La2 O32 Sr29 (Cmmm), element: He | the filling of voids (a learned potential's choice of filling) | helium atoms accommodated per host formula unit: 1